First-principles data

1. Ag2CdSnSe3S in Cm: r²SCAN bulk modulus 51 GPa
2. Ba2HfO4 in I4/mmm, temperature: 300, mass of: Ba, mass: 40.0: Boltzmann equation in r²SCAN, with Ba's mass set to 40 mean lattice thermal conductivity at 300 K by the Boltzmann equation in r2SCAN, with one element's mass changed 5.92 W/(m K), lattice thermal conductivity in its best direction at 300 K by the Boltzmann equation in r2SCAN, with one element's mass changed 6.63 W/(m K), lattice thermal conductivity in its worst direction at 300 K by the Boltzmann equation in r2SCAN, with one element's mass changed 4.49 W/(m K), ratio of the best direction's lattice thermal conductivity to the worst's at 300 K by the Boltzmann equation in r2SCAN, with one element's mass changed 1.47, mean lattice thermal conductivity with one isotope of each element at 300 K by the Boltzmann equation in r2SCAN, with one element's mass changed 5.93 W/(m K), mean width of the phonons, as a share of their frequency, at 300 K by the Boltzmann equation in r2SCAN, with one element's mass changed 2.83 %
3. rubidium gallium arsenide (Rb<sub>3</sub>Ga<sub>2</sub>As<sub>2</sub>) in Immm: vdW-DF-cx formation energy -0.4 eV per atom
4. InAsSe in Cmc21: r²SCAN+rVV10 formation energy -0.4 eV per atom
5. La4TaN5 in I4: the RPA on the rivals' mixture (on r²SCAN's orbitals) energy above the rivals' mixture by the RPA 26 meV per atom
6. niobium iron germanide (NbFeGe) in P-62m: r²SCAN+rVV10 ratio of the second-greatest to the greatest of the three principal plasma energies 0.67, share of sunlight that a flat surface absorbs 44 %, transmittance of daylight through a film 10 nm thick 22 %, plasmonic quality −ε1/ε2 at 633 nm 0.00, reflectance at 633 nm 56 %, contrast of the reflectance between polarisations at 633 nm 5 points
7. dolomite-type MgSn(BO<sub>3</sub>)<sub>2</sub>, temperature: 300: Boltzmann equation in PET-MAD, on a structure that the potential relaxed and DFT didn't mean lattice thermal conductivity at 300 K by the Boltzmann equation in a learned potential 13.58 W/(m K), lattice thermal conductivity in its best direction at 300 K by the Boltzmann equation in a learned potential 14.92 W/(m K), lattice thermal conductivity in its worst direction at 300 K by the Boltzmann equation in a learned potential 10.90 W/(m K), ratio of the best direction's lattice thermal conductivity to the worst's at 300 K by the Boltzmann equation in a learned potential 1.37, mean lattice thermal conductivity with one isotope of each element at 300 K by the Boltzmann equation in a learned potential 14.18 W/(m K), mean width of the phonons, as a share of their frequency, at 300 K by the Boltzmann equation in a learned potential 0.89 %
8. Sc<sub>7</sub>As<sub>3</sub>Te<sub>6</sub> in C2/m: r²SCAN+rVV10, with independent particles film's extinction coefficient k at 365 nm 1.98, film's refractive index n at 365 nm 2.77
9. titanium vanadium oxide (TiV<sub>2</sub>O<sub>4</sub>) in Fd-3m: r²SCAN+rVV10 calculated band gap 0.8 eV
10. SrCdBi2 in I4/mmm, (112) surface: r²SCAN+rVV10 work function 4.0 eV
11. Y<sub>2</sub>Mg<sub>3</sub> intermetallic in I4/mmm: r²SCAN density 3.11 g/cm³, energy above competing phases 31 meV/atom, cohesive energy 2.75 eV/atom, states at Fermi level 0.46 per eV per atom
12. rubidium copper hafnium telluride (RbCuHfTe<sub>3</sub>) in P2<sub>1</sub>/m: HSE06 lattice thermal conductivity in its best direction at 300 K by the Boltzmann equation in HSE06 1.29 W/(m K), rise in the lattice thermal conductivity in HSE06 at 300 K with one isotope of each element 0.3 %
13. Ba9Nb2O(CN2)N8 in P-1: the Bethe-Salpeter equation (on r²SCAN's bands) binding energy of the lowest singlet exciton by the Bethe-Salpeter equation 0.389 eV, height of the lowest singlet exciton above the lowest triplet 93.7 meV, separation of the lowest singlet from the first that isn't dark 8 meV
14. titanium vanadium carbide (TiVC<sub>2</sub>) in R-3m: isotropic Eliashberg theory in r²SCAN superconducting temperature by isotropic Eliashberg theory in r2SCAN, with any correction for spin-orbit coupling 4.8 K
15. vanadium oxide (VO) in Pmmn, temperature: 300, grain: 20, mass of: V, mass: 24.3: Boltzmann equation in r²SCAN+U, with V's mass set to 24.3 mean width of the phonons, as a share of their frequency, at 300 K by the Boltzmann equation in r2SCAN+U, with one element's mass changed 0.33 %, share of the lattice thermal conductivity that is tunnelling between modes at 300 K by the Boltzmann equation in r2SCAN+U, with one element's mass changed 0.15 %, share of the heat-carrying phonons' scattering that is by four-phonon collisions at 300 K by the Boltzmann equation in r2SCAN+U, with one element's mass changed 10.6 %, free path beyond which half of the heat is carried at 300 K by the Boltzmann equation in r2SCAN+U, with one element's mass changed 51.9 nm
16. Sc4GaS2 in Cmcm: r²SCAN bulk modulus 90 GPa